Simulation summary

When the short-circuited RuO2(100)/Pca2_1-Hf0.5Zr0.5O2(001)/RuO2(100) heterostructure with each electrode terminated by its O plane (8 cation planes thick, ordered alloy, rutile RuO2 strained to fit the film, abrupt single-domain model, polarization counted from cubic fluorite, polarized from bottom to top, with one O vacancy in the outermost layer at the bottom interface, one per 79 Å², neutral cell) is calculated with PBEsol on r²SCAN+rVV10 geometries (remark: not checked against measurements; an energy is sensitive to spin; the film became distorted at an interface), the vacancy formation energy (relative to O2 at 0 K, uncorrected) is 1.88 eV.
When a free-standing [111] NW (diameter 0.57 nm) of cubic RuAl (ruthenium monoaluminide) (Pm-3m) (wire stoichiometry Al5Ru5, 10 atoms in the 1D unit cell) is calculated with RPBE on rescaled r²SCAN geometries, the largest atomic magnetic moment is 0.77 μB, the lowest atomic magnetic moment (negative if opposed to the largest) is -0.02 μB and the net sum of the atomic magnetic moments (per 10-atom cell) is 1.62 μB.
We ran DFT-r2SCAN on a freestanding 1.21 nm thick membrane with (110) surface orientation, made of cubic NiAl (nickel monoaluminide) (Pm-3m) (6-layer slab) (remark: this method missed its lab check on elements' work functions) and found that its work function is 4.87 eV.
We ran detailed balance with unit sticking on rev-vdW-DF2 on CH3Cl surface species on a NbSi2(10-12) slab with silicon termination (remark: this method missed its lab check on binding energies) and found that its log10 of the desorption rate constant in s⁻¹ (200 °C) is 11.5, its log10 of the desorption rate constant in s⁻¹ (300 °C) is 12.1 and its log10 of the desorption rate constant in s⁻¹ (400 °C) is 12.4.
When CO on Mo(111) (A = 1.2 nm²) is calculated with r²SCAN+rVV10//rev-vdW-DF2, the mean adsorption energy per adsorbate (negative if bound) (14.1 per nm²) is -1.69 eV.
We ran r²SCAN+rVV10//rev-vdW-DF2 on the reaction H2O* + O* → 2 OH* on Ru(0001) precovered with 9.8 CO per nm² (A = 1.02 nm²) (remark: not checked against measurements) and found that its reaction energy (each species adsorbed separately) is -0.02 eV.
When a (101) superlattice of rutile TiO2 and SiO2 (2 and 2 cation planes in turn, stress-free, space group P21/c, the ideal rutile cell's axes, single domain at 0 K and fixed strain) is calculated with DFT-PBEsol (remark: the same calculation in r2SCAN+rVV10 missed its lab check; undoped rutile TiO2 comes out much too soft), the permittivity between fields of ±1 MV/cm (normal to the layers) is 24.0, the polarization induced by 1 MV/cm (normal to the layers) is 2.03 μC/cm² and the energy density stored at 1 MV/cm (normal to the layers) is 1.01 J/cm³.
We ran HISS + transition-state theory with r²SCAN prefactors on amorphous gallium zinc oxide (Ga:Zn = 1:1 in atomic ratio) with interstitial hydrogen (sample average) (remark: a learned potential made the glass; the activation energy is too high, to judge by measurements) and found that its log10 of the defect's diffusivity in cm²/s (at 100 °C, Fermi level at the conduction band minimum, with trapping at charge -1) is -24.8, its log10 of the defect's diffusivity in cm²/s (at 200 °C, Fermi level at the conduction band minimum, with trapping at charge -1) is -19.7, its log10 of the defect's diffusivity in cm²/s (at 300 °C, Fermi level at the conduction band minimum, with trapping at charge -1) is -16.4 and its log10 of the defect's diffusivity in cm²/s (at 400 °C, Fermi level at the conduction band minimum, with trapping at charge -1) is -14.1.
We ran DFT-r2SCAN on wurtzite-structure Al0.67Sc0.33N with 16.7% of its cation sites occupied by B (film orientation (0001), 0% biaxial strain, Al24Sc16B8N48 simulation cell, one quasi-random structure) (remark: not checked against measurements) and found that its lattice constant a is 3.221 Å and its lattice constant c is 4.863 Å.
When 2H-MoSe2 (space group P63/mmc) with Cl replacing 2.08% of the Se atoms (6.7×10²⁰ cm⁻³) (layered bulk, neutral dopants in a periodic supercell, undoped r2SCAN+rVV10 lattice parameters, without SOC) is calculated with LAK on r²SCAN+rVV10 geometries (remark: the same calculation in HSE06 missed its lab check), the optical effective mass (undoped host with as many electrons in rigid bands) is 0.682 m_e and the unscreened plasma energy (undoped host with as many electrons in rigid bands) is 1.17 eV.
We ran r²SCAN+rVV10 on the band of the bend of SiH bonded to three Ge (2 modes per cell) at the reacting site after the step Si-H* + Hf(NMe2)4 → Si-Hf(NMe2)3* + HNMe2 on Si0.5Ge0.5(100)-(2×1), with one H on each dimer atom (1.2 nm² cell) (remark: one random arrangement of the alloy; the product may have lower forms) and found that its harmonic wavenumber (intensity-weighted mean) is 610 cm-1 and its harmonic wavenumber with D in place of H is 453 cm-1.
When the reaction Cl* + H* → HCl(g) (recombinative desorption) at two neighbouring atoms of a step's edge (Si-Cl and Si-H) on otherwise H-covered 4H-SiC(000-1) with bilayer steps (2.62 nm² cell) is calculated with rev-vdW-DF2//r²SCAN+rVV10 (remark: not checked against measurements), the reaction energy (to the separated products) is 4.05 eV.